DFT results

## aqueous [GeF4(OH)2]²⁻, octahedral, singlet
ωB97M-V/SMD//B3LYP-D4 with no outer waters results
lowest Ge–F Wiberg bond index: 0.47
maximum Ge–F Wiberg bond index: 0.49
Wiberg bond index (WBI) between Ge and the hydroxo ligand: 0.60